MgTe in P-3m1, (0001) surface by r²SCAN+rVV10 => surface energy 0.1 J/m2
ordered BeTe<sub>0.6</sub>Se<sub>0.4</sub>(101) slab in I-4m2, no. 119 by r2SCAN => surface energy 0.5 J/m2
Ta<sub>2</sub>Co<sub>3</sub>Ni(21-31) slab in R-3m, no. 166 by r2SCAN => surface energy 2.9 J/m2
InSe(10-1) slab in C2/m, no. 12 by r²SCAN+rVV10 => surface energy 0.3 J/m2
(011) ordered Rb<sub>0.25</sub>K<sub>0.5</sub>Li<sub>0.25</sub>Ge<sub>0.75</sub>Si<sub>0.25</sub> surface in Pnma by r2SCAN => surface energy 0.3 J/m2
wurtzite CdO in P63mc, (21-30) surface by r2SCAN => surface energy 0.9 J/m2; vs expt.: CdO (Fm-3m): mean surface energy 0.5 J/m² (rough surface enthalpy from heat of dissolution of powder, heat of solution calorimetry)
Cs<sub>2</sub>O(111) slab in Fm-3m, no. 225 by r2SCAN => surface energy 0.1 J/m2
NaHgP(11-24) slab in P6<sub>3</sub>/mmc, no. 194 by r2SCAN => surface energy 0.4 J/m2
Li7SbS2 in Imm2, (100) surface by r²SCAN+rVV10 => surface energy 0.7 J/m2
La<sub>4</sub>CuO<sub>7</sub>(111) slab in C2/m, no. 12 by r2SCAN => surface energy 0.8 J/m2
V<sub>5</sub>Rh<sub>3</sub>(101) slab in P-4m2, no. 115 by r2SCAN => surface energy 2.8 J/m2
Be6SiP2S in P-4m2, (103) surface by r²SCAN+rVV10 (remark: may be polar) => surface energy 0.9 J/m2
LiZnIn<sub>3</sub>Bi<sub>4</sub>(0001) slab in P3m1, no. 156 by r²SCAN+rVV10 => surface energy 0.3 J/m2
TmB18C3 in No. 44, (010) surface by r2SCAN => surface energy 2.9 J/m2
Nb<sub>3</sub>TeI<sub>6</sub>Br(0001) slab in P3m1, no. 156 by r²SCAN+rVV10 => surface energy 0.1 J/m2
Fe3Ni in Fm-3m, (331) surface by r2SCAN => surface energy 2.5 J/m2